According to optB86b-vdW, a neutral Vac(O) center (site 2 of 3) in Ge1 O8 Si3 [Cmmm] (24-site supercell, all Δμ = 0 relative to the elemental phases) (remark: doubtful: it includes the strain energy of another functional's geometry) has an E_f of 5.32 eV.